Calculated properties

| Crystal | Symmetry | System | Functional | Remark | Result |
|---|---|---|---|---|---|
| Nb7Ga24Bi | P4/mmm, No. 123 | - | r²SCAN | - | volume per atom 16.4 Å3/atom |
| VCo | Cmmm, No. 65 | ISPIN = 1 | r²SCAN | - | volume per atom 11.4 Å3/atom |
| Zr3O3N2 | Cmcm, No. 63 | - | r²SCAN | - | computed band gap Eg 3.26 eV |
| BiSb3Te6 | R-3m, No. 166 | interstitial Na atom (Na_i) | a hydrogen-like model (on r2SCAN+rVV10's band mass) | a hydrogen-like estimate | donor energy level below the bottom of the conduction band 0.00 eV; depth of the defect's deepest level from the nearer band edge 0.00 eV |